Crystal & Space group & Case & Functional & Result \\
\hline
Al$_4$Se$_3$S & P3m1 & on the lattice of Ga4Se3S & r2SCAN+D3(BJ) & average distance from each atom to its closest neighbor 2.409 angstrom; average nearest-neighbor distance at the 4-coordinate Al site 2.448 angstrom \\
NiPtCoCu & Pmmm & +1.5% biaxial strain in the (100) plane, other dimensions held & LDA & average distance from each atom to its closest neighbor 2.549 angstrom; shortest Ni nearest-neighbour distance 2.549 angstrom; distance from Ni to its farthest first-shell neighbor 2.586 angstrom \\